CaAmV2O8 [I-4m2]
functional: r2SCAN
E$_{VBM}$ − E$_{VBM}$(opposite spin): 0.50 eV
E$_{CBM}$(opposite spin) − E$_{CBM}$: 1.95 eV

KBa$_{2}$NpS$_{5}$ [Immm]
functional: r²SCAN+rVV10
energy offset ΔE to the next same-spin valence band: 0.26 eV

BiInGeO$_{5}$ [C2/c]
functional: r²SCAN shifted to the HSE06 gap
direct absorption edge (α = 1 μm⁻¹): 4.19 eV
theoretical onset energy in excess of the band gap E$_{g}$: 0.17 eV
direct absorption edge (α = 10 μm⁻¹): 4.50 eV
absorption coefficient at 589 nm from direct transitions: 0.00 per μm
ideal solar cell efficiency η (thickness L = 0.5 μm, direct absorption): 0.0 %

BaNi2S3 [P41212]
functional: r2SCAN
theoretical direct band gap: 0.74 eV

Hf$_{2}$FeSi$_{2}$ [C2/m]
functional: r2SCAN
logarithmic volume derivative of the magnetic moment: 4.34
B: 154 GPa

Ba$_{2}$YFe$_{3}$O$_{8}$ [P4/mmm]
functional: r²SCAN+U
shear modulus: 74.9 GPa
E: 192 GPa
Poisson's ratio (μ): 0.28
density ρ: 6.00 g/cm³
B: 139 GPa
elastic anisotropy (universal index): 0.71

YScSe$_{3}$ [Cmcm]
functional: r²SCAN shifted to the HSE06 gap
theoretical onset energy in excess of the band gap E$_{g}$: 1.05 eV
direct absorption edge (α = 10 μm⁻¹): 2.71 eV
absorption coefficient at 589 nm from direct transitions: 4.3 per μm
ideal solar cell efficiency η (thickness L = 0.5 μm, direct absorption): 9.3 %

B4Co4Ho [#137]
functional: r2SCAN
enthalpy of formation: -0.45 eV atom⁻¹